First-principles data

Crystal & System & Method & Remark & Initial-state ΔBE(O 1s) vs. the O mean in the defect-free film [eV] & Initial-state O 1s core-level binding energy shift relative to the same atom in the defect-free structure [eV] \\
\hline
a-InGaO (In:Ga = 1:2) & O atom (bonded to 3 Ga; to 1 In and 2 Ga without the defect; 3.43 Å from the defect) at an O vacancy (charge +2; the missing O was bonded to 3 Ga; nearest metals Ga at 2.0 Å, Ga at 2.1 Å, Ga at 2.2 Å, In at 3.2 Å and Ga at 3.7 Å) & r²SCAN & not checked against measurements; a learned potential made the glass; includes a lasting rearrangement of the glass; without the cell's charged background, about 0.2 eV higher per unit of positive charge; with the core hole its sign may differ & 0.45 & 0.43 \\
a-InZnO (In:Zn = 2:1) & O atom (bonded to 3 In and 1 Zn; 2.76 Å from the defect) at an O vacancy holding one H (charge +1; as H on metal; the missing O was bonded to 3 In and 1 Zn; nearest metals Zn at 2.0 Å, In at 2.1 Å, In at 2.2 Å, In at 2.8 Å and In at 3.5 Å) & r²SCAN & not checked against measurements; a learned potential made the glass; without the cell's charged background, about 0.2 eV higher per unit of positive charge; with the core hole its sign may differ & 0.06 & 0.17 \\
a-InGaZnO (In:Ga:Zn = 5:1:3) & O atom (bonded to 4 In; 2.89 Å from the defect) at an O vacancy holding one H (charge -1; as H on metal; the missing O was bonded to 2 In and 2 Zn; nearest metals Zn at 1.7 Å, Zn at 2.0 Å, In at 2.3 Å, In at 2.4 Å and Ga at 3.5 Å) & r²SCAN & not checked against measurements; a learned potential made the glass; it may ionize in a larger cell; metals trap two of the electrons, and in HSE06 such forms are almost never as stable as charge +1; without the cell's charged background, about 0.2 eV higher per unit of positive charge; with the core hole its sign may differ & 0.44 & 0.18 \\
amorphous In-Ga-Zn oxide (In:Ga:Zn = 3:1:1) & O atom (bonded to 4 In; 3.26 Å from the defect) at an O vacancy holding two H (charge +2; as one H on metal and a hydroxyl; the missing O was bonded to 4 In; nearest metals In at 2.1 Å, In at 2.5 Å, In at 2.6 Å, In at 3.1 Å and In at 3.7 Å) & r²SCAN & not checked against measurements; a learned potential made the glass; without the cell's charged background, about 0.2 eV higher per unit of positive charge; with the core hole its sign may differ & 0.35 & -0.07 \\
amorphous In-Ga-Zn oxide (In:Ga:Zn = 2:1:2) & O atom (bonded to 2 In and 2 Zn; 2.67 Å from the defect) at an O vacancy (charge 0; the missing O was bonded to 2 In and 1 Zn; nearest metals In at 1.9 Å, Zn at 2.3 Å, Zn at 2.6 Å, In at 2.7 Å and Zn at 3.2 Å) & r²SCAN & not checked against measurements; a learned potential made the glass; it may ionize in a larger cell; with the core hole its sign may differ & -0.13 & 0.03 \\
amorphous Ga2O3 & O atom (bonded to 3 Ga; 2.92 Å from the defect) at interstitial H (charge +1; as a hydroxyl; nearest metals Ga at 2.4 Å, Ga at 2.5 Å, Ga at 3.0 Å, Ga at 3.1 Å and Ga at 3.2 Å) & r²SCAN & not checked against measurements; a learned potential made the glass; without the cell's charged background, about 0.2 eV higher per unit of positive charge; with the core hole its sign may differ & -0.15 & 0.40 \\
a-GaZnO (Ga:Zn = 1:5) & O atom (bonded to 4 Zn; 3.51 Å from the defect) at an O vacancy (charge +2; the missing O was bonded to 4 Zn; nearest metals Zn at 2.1 Å, Zn at 2.4 Å, Zn at 2.5 Å, Zn at 2.5 Å and Zn at 3.0 Å) & r²SCAN & not checked against measurements; a learned potential made the glass; without the cell's charged background, about 0.2 eV higher per unit of positive charge; with the core hole its sign may differ & 0.81 & 0.27 \\
amorphous In-Ga-Zn oxide (In:Ga:Zn = 2:3:1) & O atom (bonded to 2 In and 2 Ga; 2.64 Å from the defect) at an O vacancy holding two H (charge +2; as one H on metal and a hydroxyl; the missing O was bonded to 2 In and 2 Ga; nearest metals Ga at 1.9 Å, Ga at 2.4 Å, In at 2.5 Å, In at 3.0 Å and In at 3.4 Å) & r²SCAN & not checked against measurements; a learned potential made the glass; without the cell's charged background, about 0.2 eV higher per unit of positive charge; with the core hole its sign may differ & 0.25 & -0.06 \\
a-GaZnO (Ga:Zn = 1:1) & O atom (bonded to 2 Ga and 1 Zn; 2.91 Å from the defect) at an O vacancy holding one H (charge +1; as H on metal; the missing O was bonded to 1 Ga and 3 Zn; nearest metals Zn at 2.0 Å, Zn at 2.0 Å, Ga at 2.1 Å, Zn at 2.1 Å and Ga at 3.2 Å) & r²SCAN & not checked against measurements; a learned potential made the glass; without the cell's charged background, about 0.2 eV higher per unit of positive charge; with the core hole its sign may differ & -0.40 & 0.44 \\
a-GaZnO (Ga:Zn = 1:2) & O atom (bonded to 1 Ga and 2 Zn; 2.59 Å from the defect) at interstitial H (charge -1; as H on metal; nearest metals Ga at 1.7 Å, Zn at 1.7 Å, Ga at 2.6 Å, Zn at 2.9 Å and Zn at 3.3 Å) & r²SCAN & not checked against measurements; a learned potential made the glass; usually not the lowest form at this charge; without the cell's charged background, about 0.2 eV higher per unit of positive charge; with the core hole its sign may differ & -0.01 & -0.14 \\
a-InGaO (In:Ga = 1:1) & O atom (bonded to 3 In and 1 Ga; 3.49 Å from the defect) at an O vacancy (charge 0; the missing O was bonded to 3 Ga; nearest metals Ga at 1.5 Å, Ga at 1.6 Å, Ga at 2.4 Å, In at 3.4 Å and Ga at 3.4 Å) & r²SCAN & not checked against measurements; a learned potential made the glass; with the core hole its sign may differ & 0.55 & -0.09 \\
a-InZnO (In:Zn = 1:5) & O atom (bonded to 3 In and 1 Zn; 3.78 Å from the defect) at interstitial H (charge +1; as a hydroxyl; nearest metals Zn at 2.3 Å, Zn at 2.4 Å, In at 2.5 Å, In at 2.7 Å and Zn at 2.9 Å) & r²SCAN & not checked against measurements; a learned potential made the glass; without the cell's charged background, about 0.2 eV higher per unit of positive charge; with the core hole its sign may differ & 0.35 & 0.03 \\
a-GaZnO (Ga:Zn = 2:1) & O atom (bonded to 3 Ga; 3.93 Å from the defect) at an O vacancy (charge +2; the missing O was bonded to 3 Ga; nearest metals Ga at 2.1 Å, Ga at 2.1 Å, Ga at 2.6 Å, Ga at 2.8 Å and Zn at 2.9 Å) & r²SCAN & not checked against measurements; a learned potential made the glass; without the cell's charged background, about 0.2 eV higher per unit of positive charge; with the core hole its sign may differ & 1.03 & 0.69 \\
a-InGaO (In:Ga = 1:5) & O atom (bonded to 2 In and 1 Ga; 3.45 Å from the defect) at an O vacancy with one H 2.9 Å away (charge -1; as H on metal; the missing O was bonded to 4 Ga; the metals nearest to the vacant site are Ga at 1.4 Å, Ga at 1.5 Å, Ga at 2.4 Å, Ga at 3.5 Å and Ga at 3.8 Å) & r²SCAN & not checked against measurements; a learned potential made the glass; metals trap two of the electrons, and in HSE06 such forms are almost never as stable as charge +1; without the cell's charged background, about 0.2 eV higher per unit of positive charge; with the core hole its sign may differ & -0.03 & -0.03 \\
a-InGaZnO (In:Ga:Zn = 1:2:1) & O atom (bonded to 1 Ga and 3 Zn; to 1 Ga and 2 Zn without the defect; 2.75 Å from the defect) at interstitial H (charge -1; as H on metal; nearest metals Zn at 1.6 Å, Ga at 1.8 Å, Ga at 2.6 Å, Ga at 3.2 Å and In at 3.2 Å) & r²SCAN & not checked against measurements; a learned potential made the glass; usually not the lowest form at this charge; includes a lasting rearrangement of the glass; without the cell's charged background, about 0.2 eV higher per unit of positive charge; with the core hole its sign may differ & 0.25 & 0.17 \\
a-InGaZnO (In:Ga:Zn = 10:1:1) & O atom (neighbours Ga at 1.88 Å (which has 4 O), In at 2.17 Å (5 O), Zn at 2.25 Å (4 O), In at 2.33 Å (6 O); 2.38 Å from the defect) at an O vacancy holding one H (charge +1; as H on metal; the missing O was bonded to 2 Ga and 1 Zn; nearest metals Ga at 1.8 Å, Zn at 1.9 Å, Ga at 2.8 Å, Ga at 3.2 Å and In at 3.5 Å) & r²SCAN & not checked against measurements; a learned potential made the glass; without the cell's charged background, about 0.2 eV higher per unit of positive charge; with the core hole its sign may differ & 0.65 & 0.43 \\
amorphous In-Ga-Zn oxide (In:Ga:Zn = 3:2:1) & O atom (neighbours Ga at 1.91 Å (which has 4 O), Ga at 2.02 Å (6 O), In at 2.16 Å (4 O), In at 2.29 Å (6 O); 2.45 Å from the defect) at interstitial H (charge -1; as H on metal; nearest metals Ga at 1.7 Å, In at 2.1 Å, In at 2.1 Å, In at 2.9 Å and Ga at 3.2 Å) & r²SCAN & not checked against measurements; a learned potential made the glass; usually not the lowest form at this charge; without the cell's charged background, about 0.2 eV higher per unit of positive charge; with the core hole its sign may differ & 0.14 & -0.40 \\
a-GaZnO (Ga:Zn = 5:1) & O atom (bonded to 3 Ga; 3.98 Å from the defect) at an O vacancy (charge 0; the missing O was bonded to 3 Ga; nearest metals Ga at 1.6 Å, Ga at 1.7 Å, Ga at 2.3 Å, Ga at 3.2 Å and Ga at 3.3 Å) & r²SCAN & not checked against measurements; a learned potential made the glass; includes a lasting rearrangement of the glass; with the core hole its sign may differ & -0.03 & 0.00 \\
a-InGaZnO (In:Ga:Zn = 5:1:6) & O atom (bonded to 2 In and 1 Ga; 2.99 Å from the defect) at an O vacancy with one H 3.2 Å away (charge -1; as H on metal; the missing O was bonded to 1 In, 1 Ga and 1 Zn; the metals nearest to the vacant site are In at 1.7 Å, In at 2.0 Å, In at 2.3 Å, Zn at 2.3 Å and Zn at 3.7 Å) & r²SCAN & not checked against measurements; a learned potential made the glass; the structure isn't a minimum in HSE06; metals trap two of the electrons, and in HSE06 such forms are almost never as stable as charge +1; without the cell's charged background, about 0.2 eV higher per unit of positive charge; with the core hole its sign may differ & -0.17 & -0.06 \\
a-InGaZnO (In:Ga:Zn = 1:4:1) & O atom (bonded to 1 In, 1 Ga and 1 Zn; 2.82 Å from the defect) at an O vacancy holding one H (charge +1; as H on metal; the missing O was bonded to 3 Ga; nearest metals Ga at 1.8 Å, Ga at 2.0 Å, Ga at 2.5 Å, Ga at 3.4 Å and In at 3.6 Å) & r²SCAN & not checked against measurements; a learned potential made the glass; without the cell's charged background, about 0.2 eV higher per unit of positive charge; with the core hole its sign may differ & -0.21 & 0.32 \\
a-InGaZnO (In:Ga:Zn = 1:3:2) & O atom (bonded to 2 In and 1 Ga; 2.89 Å from the defect) at an O vacancy holding one H (charge +1; as H on metal; the missing O was bonded to 2 In, 1 Ga and 1 Zn; nearest metals In at 2.0 Å, Zn at 2.1 Å, In at 2.4 Å, Ga at 3.0 Å and Ga at 3.3 Å) & r²SCAN & not checked against measurements; a learned potential made the glass; without the cell's charged background, about 0.2 eV higher per unit of positive charge; with the core hole its sign may differ & -0.01 & -0.02 \\
amorphous In-Ga oxide (In:Ga = 2:1) & O atom (bonded to 2 In and 1 Ga; 3.88 Å from the defect) at an O vacancy (charge 0; the missing O was bonded to 4 In; nearest metals In at 1.8 Å, In at 1.9 Å, In at 2.4 Å, In at 2.5 Å and Ga at 3.5 Å) & r²SCAN & not checked against measurements; a learned potential made the glass; with the core hole its sign may differ & -0.02 & -0.10 \\
a-InGaZnO (In:Ga:Zn = 2:1:3) & O atom (bonded to 1 In and 3 Zn; 3.80 Å from the defect) at interstitial H (charge -1; as a hydroxyl; nearest metals Ga at 2.3 Å, Zn at 2.6 Å, Ga at 2.6 Å, In at 2.8 Å and In at 2.8 Å) & r²SCAN & not checked against measurements; a learned potential made the glass; metals trap two of the electrons, and in HSE06 such forms are almost never as stable as charge +1; includes a lasting rearrangement of the glass; without the cell's charged background, about 0.2 eV higher per unit of positive charge; with the core hole its sign may differ & -0.12 & -0.05 \\
a-InGaO (In:Ga = 3:1) & O atom (bonded to 3 In and 1 Ga; 2.74 Å from the defect) at interstitial H (charge -1; as a hydroxyl; nearest metals Ga at 2.3 Å, Ga at 2.4 Å, In at 2.8 Å, In at 3.0 Å and In at 3.1 Å) & r²SCAN & not checked against measurements; a learned potential made the glass; it may ionize in a larger cell; metals trap two of the electrons, and in HSE06 such forms are almost never as stable as charge +1; without the cell's charged background, about 0.2 eV higher per unit of positive charge; with the core hole its sign may differ & 0.01 & 0.05 \\
amorphous In-Zn oxide (In:Zn = 1:3) & O atom (bonded to 3 In and 1 Zn; 3.78 Å from the defect) at interstitial H (charge -1; as H on metal; nearest metals Zn at 1.6 Å, Zn at 1.7 Å, Zn at 2.7 Å, In at 2.9 Å and Zn at 3.2 Å) & r²SCAN & not checked against measurements; a learned potential made the glass; usually not the lowest form at this charge; includes a lasting rearrangement of the glass; without the cell's charged background, about 0.2 eV higher per unit of positive charge; with the core hole its sign may differ & 0.28 & 0.00 \\
a-InZnO (In:Zn = 1:2) & O atom (bonded to 2 In and 2 Zn; 3.94 Å from the defect) (the higher in shift of 2 such) at an O vacancy holding two H (charge +2; as one H on metal and a hydroxyl; the missing O was bonded to 2 In and 2 Zn; nearest metals In at 2.1 Å, Zn at 2.1 Å, Zn at 2.4 Å, In at 2.8 Å and Zn at 3.0 Å) & r²SCAN & not checked against measurements; a learned potential made the glass; without the cell's charged background, about 0.2 eV higher per unit of positive charge; with the core hole its sign may differ & 0.03 & 0.09 \\
a-InZnO (In:Zn = 1:1) & O atom (neighbours Zn at 1.93 Å (which has 4 O), In at 2.16 Å (6 O), In at 2.21 Å (5 O), In at 2.23 Å (5 O); 2.73 Å from the defect) at an O vacancy holding one H (charge +1; as H on metal; the missing O was bonded to 2 In and 2 Zn; nearest metals Zn at 1.9 Å, In at 2.1 Å, Zn at 2.6 Å, In at 3.0 Å and In at 3.6 Å) & r²SCAN & not checked against measurements; a learned potential made the glass; without the cell's charged background, about 0.2 eV higher per unit of positive charge; with the core hole its sign may differ & 0.36 & 0.18 \\
a-InGaZnO (In:Ga:Zn = 3:1:2) & O atom (bonded to 1 In, 1 Ga and 1 Zn; 3.03 Å from the defect) at an O vacancy with one H 2.3 Å away (charge -1; as H on metal; the missing O was bonded to 3 In and 1 Ga; the metals nearest to the vacant site are Ga at 1.8 Å, In at 2.1 Å, In at 2.3 Å, In at 2.7 Å and Zn at 3.0 Å) & r²SCAN & not checked against measurements; a learned potential made the glass; the structure isn't a minimum in HSE06; it may ionize in a larger cell; metals trap two of the electrons, and in HSE06 such forms are almost never as stable as charge +1; without the cell's charged background, about 0.2 eV higher per unit of positive charge; with the core hole its sign may differ & -0.17 & -0.06 \\
amorphous In-Ga-Zn oxide (In:Ga:Zn = 1:3:6) & O atom (bonded to 1 In, 1 Ga and 1 Zn; to 1 In, 1 Ga and 2 Zn without the defect; 1.75 Å from the defect) at interstitial H (charge -1; as a hydroxyl; nearest metals Zn at 2.6 Å, Zn at 2.6 Å, Zn at 2.6 Å, Ga at 2.6 Å and Zn at 2.8 Å) & r²SCAN & not checked against measurements; a learned potential made the glass; it may ionize in a larger cell; metals trap two of the electrons, and in HSE06 such forms are almost never as stable as charge +1; includes a lasting rearrangement of the glass; without the cell's charged background, about 0.2 eV higher per unit of positive charge; with the core hole its sign may differ & -0.03 & -0.18 \\
amorphous InGaZnO4 & O atom (bonded to 2 In and 1 Ga; 3.94 Å from the defect) at an O vacancy holding one H (charge -1; as H on metal; the missing O was bonded to 3 In and 1 Zn; nearest metals In at 1.7 Å, Zn at 1.7 Å, In at 2.1 Å, In at 2.5 Å and Ga at 3.6 Å) & r²SCAN & not checked against measurements; a learned potential made the glass; it may ionize in a larger cell; metals trap two of the electrons, and in HSE06 such forms are almost never as stable as charge +1; without the cell's charged background, about 0.2 eV higher per unit of positive charge; with the core hole its sign may differ & 0.00 & 0.16 \\
a-InGaZnO (In:Ga:Zn = 4:1:1) & O atom (bonded to 1 In, 1 Ga and 1 Zn; to 2 In, 1 Ga and 1 Zn without the defect; 2.71 Å from the defect) at interstitial H (charge -1; as a hydroxyl; nearest metals Ga at 2.5 Å, Ga at 2.5 Å, In at 2.6 Å, In at 2.7 Å and In at 2.8 Å) & r²SCAN & not checked against measurements; a learned potential made the glass; the structure isn't a minimum in HSE06; metals trap two of the electrons, and in HSE06 such forms are almost never as stable as charge +1; without the cell's charged background, about 0.2 eV higher per unit of positive charge; with the core hole its sign may differ & -0.08 & -0.42 \\